gaseous ZrCl(OMe)3⁺, doublet, cation of: chlorotrimethoxozirconium
functional: ωB97X-D3(BJ)
largest ∠O–Zr–O: 115 deg